{"compound": "Si(111):F with a single F on every topmost Si atom", "system": "surface Si atom (bonded to 4 Si; 2.4 Å below the surface's top heavy atom; one of 9 alike)", "method": "r2SCAN+rVV10", "remark": "an idealized termination", "lower end of the Si–Si bond-length range [Å]": 2.34, "maximum Si–Si bond length [Å]": 2.36}
{"compound": "bare C54-TiSi2(001)", "system": "surface Si atom (bonded to 2 Si and 4 Ti, and to Hf of the adsorbate; level with the adsorbate-free surface's top heavy atom) beside intact adsorbed HfCp(NMe2)3, coverage 0.64 per nm²", "method": "r2SCAN+rVV10", "remark": "the thin slab distorts; the surface is metastable, as it has a lower form; partly dissociated, with a bond stretched by over 18%", "lower end of the Si–Si bond-length range [Å]": 2.51, "maximum Si–Si bond length [Å]": 2.61, "Si-Ti bond length (min) [Å]": 2.60, "largest bonded Si–Ti distance [Å]": 2.78, "interatomic distance of the Si-Hf bond (substrate to adsorbate) [Å]": 2.78}